First-principles data

[rev-vdW-DF2] surface reaction RuOF4(ads) + H(ads) → RuOF3(ads) + HF(ads) on Ru(0001) (remark: this method puts whole depositions too far uphill): reaction energy (each species adsorbed separately) = 0.38 eV
[DD-PBE0 on HSE06 geometries] 4H-SiC (space group P63mc), C self-interstitial, 4H polytype, charge +1, spin 1/2, about C1 symmetry, nucleus: C with 1 C at 1.31 Å and 2 Si at 1.82 to 1.83 Å, part of the defect and with the most spin: isotropic ¹³C hyperfine coupling a = 25.8 MHz, axial ¹³C hyperfine coupling b (A∥ = a + 2b) = 44.3 MHz, net spin on the atom (in its Voronoi cell) = 0.416 electrons
[r2SCAN on r2SCAN+rVV10 geometries] clean NiSi(010) slab (Miller indices referred to the Pnma cell with b shortest), surface Si atom (bonded to 4 Ni and Si, and to W of the adsorbate; 0.1 Å above the adsorbate-free surface's top heavy atom) beside reacted WCl6 (split into Cl4W (on Ni and Si) and 2 × Cl (on Si)), surface coverage 0.89 nm⁻² (remark: the thin slab distorts; the surface is metastable, as it has a lower form; other products may be lower): Bader charge of Si (ground state) = 0.34 e, Bader charge of Si (with the core hole, counting its charge) = -0.46 e
[RPBE ΔSCF on r2SCAN+rVV10 geometries] bare Rh(111) slab, surface Rh atom (bonded to 9 Rh, and to Cl and Al of the adsorbate; 0.1 Å above the adsorbate-free surface's top heavy atom) beside the adsorbed product of the step AlCl3 → AlCl2* + Cl*, surface coverage 1.01 nm⁻² (remark: its lab check passed, but had no case like this; the product may have lower forms): core-level Rh 3d5/2 binding energy (from the Fermi level, calibrated to one measured line) = 307.00 eV, core-level Rh 3d5/2 binding-energy shift (relative to the substrate's own line) = -0.22 eV